Simulation summary

Task: estimate the DFT (PBEsol) result for Cs2LiSbI6 [No. 225].
Answer: CBM effective mass 0.33 m0